Calculated properties

* α-cristobalite SiO2(101) with 4.9 single silanols per nm², reaction O-H* + Hf(MeCp)2Me(OMe) → O-Hf(MeCp)2(OMe)* + CH4 (first ligand exchange), 1.63 nm² cell: r2SCAN+rVV10 (remark: this method missed its lab check on barriers; a higher saddle may lie on the way) activation energy from the adsorbed state 1.02 eV, energy of the transition state above the separated reactants -0.18 eV, reverse barrier from the adsorbed products 2.41 eV, overall activation energy, largest rise from any state to a later one, with desorption included 1.02 eV
* Si(100) (2×1) reconstructed surface with every dimer atom capped by one H, reaction BCl3 → BCl2* + Cl*, supercell area of 1.18 nm²: HSE06-D3(BJ)//r2SCAN+rVV10 (remark: r2SCAN+rVV10 missed its lab check on barriers) activation barrier from the adsorbed state 1.83 eV, saddle-point energy relative to the isolated reactants 1.47 eV